Calculated properties

According to a mean-field microkinetic model on RPBE//rev-vdW-DF2 (worse than guessing on published processes), thermally driven ALD of Mo on Mo(110) with molybdenum 2,4-pentanedionate, Mo(C5H7O2)3, followed by Al(CH3)3 (doses: 10 Pa for 2 s then 100 Pa for 10 s, with 5 s purges, acac: acetylacetonate) (remark: this model missed its lab check; the precursor already loosens a ligand as it lands; the model has no sink for the precursor's carbon, so any that stays limits growth; no growth of Mo, with solid Al2O3 favoured; that may be false, as this functional puts deposition too far uphill) has a net growth per cycle (GPC) of Mo at 200 °C of 0.00 atoms/nm².